Within PBEsol, monoclinic NaAuBaTeSe [P2, monoclinic] ([010] axis strained uniaxially by -0.8%) (remark: without LO-TO splitting) is found to have an ω_max(Γ) of 225 cm-1.